the silver cobalt fluoride Ag2CoF6 in P4_2/mnm, No. 136 was studied in r²SCAN, where its nearest neighbours (Co–F) equals 1.83 Å and its nearest neighbours (Ag–F) equals 2.18 Å.
Within r²SCAN, Sc3As2S in P-3m1, No. 164 is found to have a nearest neighbours (Sc–As) of 2.68 Å and a nearest neighbours (Sc–S) of 2.69 Å.